Q: What does r²SCAN give for CdZn2S3 (No. 156) ([1-100] axis strained uniaxially by -2.4%)?
A: The hole mass (harmonic mean over directions) is 0.577 m_e, the energy relative to the unstrained cell is 2.963 meV/atom and the uniaxial stress, positive in tension is -1.785 GPa.